First-principles data

Ba3In9Sn2 (Immm) by r2SCAN → density of states at the Fermi level 0.42 per eV per atom
La4RuSeS2 (P2/m) by r2SCAN+rVV10 → density of states at the Fermi level 0.69 per eV per atom
Sc5MgAl3 (P63/mcm, hexagonal) by r2SCAN → density of states at the Fermi level 0.71 per eV per atom
La8PtGa2 (C2/m, monoclinic) by r2SCAN → density of states at the Fermi level 0.79 per eV per atom
Sr2MgAg3As4 (P-4m2, tetragonal) by r2SCAN → density of states at the Fermi level 0.13 per eV per atom
NiHfTe2 (Cmce) by r2SCAN+rVV10 → density of states at the Fermi level 0.17 per eV per atom
Th2Au3Zn (Imm2) by r2SCAN → density of states at the Fermi level 0.57 per eV per atom
Sc2CuN (Cmcm, orthorhombic) by r2SCAN → density of states at the Fermi level 0.57 per eV per atom